reaction SiHI3* → SiHI2* + I* on Si-terminated ZrSi2(021) (axes c < a < b); harmonic transition-state theory on r2SCAN+rVV10//rev-vdW-DF2 (remark: the same calculation in rev-vdW-DF2 missed its lab check on barriers; no saddle, as the path falls straight to the products); log10(k_1/s⁻¹), forward step, T = 200 °C: 11.4; log10(k_1/s⁻¹), forward step, T = 300 °C: 11.6; log10(k_1/s⁻¹), forward step, T = 400 °C: 11.7; log10(k_rev/s⁻¹) at 300 °C, per site at unit coverages: -5.9; reactive sticking coefficient at 300 °C (log10): -0.2
Ru (P63/mmc), free-standing 1.76 nm thick (11-20) film, 13 atomic layers, 300 K, current along [0001], by projection on atomic spheres; DFT-r2SCAN (remark: magnetic here, unlike the bulk, perhaps spuriously; functionals differ widely on its moments); relative contribution of atomic layer 7 from the top to the ballistic conductance: 7.2 %
the gas-phase dissociation OCH2CF3 → CF3CH2 + O, parent molecule: 2,2,2-trifluoroethoxyl radical; PBE0-D3(BJ)//ωB97X-D3(BJ) (remark: not checked against measurements); bond dissociation energy (BDE) at 0 K: 3.91 eV
layered hexagonal (held flat) AlN with Ca on 4.17% of the cation sites and V on 2.08% of the cation sites, stress-free, one quasi-random Al45Ca2VN48 cell; HSE06 on r2SCAN+rVV10 geometries (remark: this method missed its lab check); theoretical electronic band gap (counting any defect levels): 1.67 eV
MoSi2 (I4/mmm), C11b structure, in shear on (001) along [100], other stresses relaxed; DFT-r2SCAN; Si–Si distance for the most elongated Si–Si neighbor pair under 26.2% shear strain: 3.171 angstrom; Si–Si distance for the most elongated Si–Si neighbor pair under 28% shear strain: 3.318 angstrom
gas-phase dissociative electron attachment e⁻ + Ir(allyl)(CO) → Ir(CO)⁻ + allyl; PBE0-D3(BJ)//ωB97X-D3(BJ) (remark: not checked against measurements); thermodynamic threshold energy at 0 K: 1.77 eV
zinc blende AlN with Zn on 8.33% of the cation sites and O on 8.33% of the anion sites, stress-free, one quasi-random Al44Zn4N44O4 cell; DFT (LDA) (remark: not checked against measurements); a-axis lattice constant: 4.352 angstrom
gaseous [GaBr3]2; PBE0-D3(BJ); shortest Ga-Br distance, centre to ligand: 2.260 angstrom; longest center-to-ligand Ga-Br distance: 2.466 angstrom; IAO charge on the central Ga: 0.52 e; central-atom Ga charge from Bader charge analysis: 1.43 e; r(M···M) between the two central atoms: 3.389 angstrom